DFT results

formula	space group	case	observed	method	remark	IP [eV]
trigonal GaIn₂SbAs₂	P3m1	(112̄0)-oriented surface, thickness t = 8.8 Å	-	GGA-PBE	-	4.79
hexagonal boron nitride	P6̄m2	2D sheet, 1 monolayer	-	rev-vdW-DF2	-	5.98
magnesium oxide	-	film with its surfaces parallel to the (101̄0) planes, thickness ≈ 14 Å, Cd substituted for the outermost Mg	-	GGA-PBEsol	-	5.50
cinnabar mercury telluride	-	(101̄0)-oriented surface, thickness t = 6.9 Å	HgTe (F-43m): ionisation energy = 5.5 eV (photoelectric threshold)	HSE06@PBE	-	5.17
InGa2SbAs2	P3m1	(11-20) surface, 6.4 Å film	-	GGA-PBE	-	4.83
HfSTe	-	2D sheet, with +2% equibiaxial strain applied in the sheet plane	-	HSEsol	doubtful	5.21
orthorhombic ordered Ga₀.₅Al₀.₅N	Pmn2₁	(100)-oriented surface, thickness t = 6.3 Å	-	HSE06@PBE	-	6.75
monoclinic Ga₃In₃Sb₂As₄	Cm	(010)-oriented surface, thickness t = 19.2 Å	-	GGA-PBEsol	-	4.55
rock-salt lithium chloride	-	(110)-oriented surface, thickness t = 14.3 Å	-	GGA-PBEsol	-	6.69
α-magnesium chloride	R3̄m	2D sheet, 3-layer	-	LDA	-	8.27
tetragonal IrNa₄O₄	I4/m	(001)-oriented surface, thickness t = 9.5 Å	-	GGA-PBE	doubtful	3.65
trigonal PtPI	P3m1	2D sheet, 1 monolayer	-	LDA	doubtful	4.47
trigonal PtK₂C₂	P3̄m1	(112̄0)-oriented surface, thickness t = 5.1 Å	-	r²SCAN	-	1.21
orthorhombic SnHfO₄	Cmmm	(010)-oriented surface, thickness t = 13.7 Å	-	GGA-PBE	-	7.29
BC2N	P2221	(110) surface, 7.7 Å film	-	GGA-PBE	-	5.26
tetragonal germania	-	(110)-oriented surface, thickness t = 15.9 Å	-	HSE06@PBE	-	9.19